DFT results

orthorhombic cobalt nickel boride CoNiB (Ima2, #46) was studied in PET-OMat-S (machine-learned potential), where its volume equals 8.7 Å³/atom.
Within DFT-PBE, the monoclinic magnesium titanium oxide Mg$_{2}$Ti$_{3}$O$_{8}$(100) surface (C2/m, #12) (4.9 Å film) is found to have an electron affinity of 2.55 eV.
The (11-20) surface of ScInAlN3 (P3m1) (4.7 Å film) was studied in PET-OMAD-S (machine-learned potential), where its surface energy equals 2.37 J/m2.
Within DFT-PBEsol, orthorhombic cobalt copper sulfide CoCu$_{2}$S$_{4}$ (Imma, #74) is found to have a formation energy of -0.30 eV/atom.
GaAlP2 (Pmc21) was studied in DFT-r2SCAN, where its volume equals 20.4 Å³/atom.
the Heusler TiCo$_{2}$Sn(110) surface (Fm-3m, #225) (6.5 Å film) was studied in DFT (LDA), where its work function equals 4.56 eV.
The (001) surface of KNaTe (Pnma) (18.5 Å film) was studied in DFT-r2SCAN, where its mean distance to the nearest neighbour equals 3.208 Å, its distance between the film's outermost nuclei equals 17.12 Å and its shortest distance between two atoms equals 2.987 Å.
A nanosheet of tetragonal ordered W$_{0.5}$Mo$_{0.5}$VO$_{5}$ (P-4, #81) (1 layer) was studied in PBE+D3(BJ), where its largest spin moment on one atom equals 0.886 μB.